First-principles data

r²SCAN predicts that Pb2ZnS3 (I4/mmm) has a formation energy per atom of -0.63 eV per atom. PBEsol predicts that ordered Hg0.6Zn0.4S (R3m) has a formation energy per atom of -0.39 eV per atom. HSE06 gives MgSc2Ni (P4/mmm) (remark: doubtful: it includes the strain energy of another functional's geometry) a formation energy per atom of -0.31 eV per atom. RPA@PBEsol gives VCo2PdN (P4/mmm) (remark: doubtful: it includes the strain energy of another functional's geometry) a formation energy per atom of -0.22 eV per atom.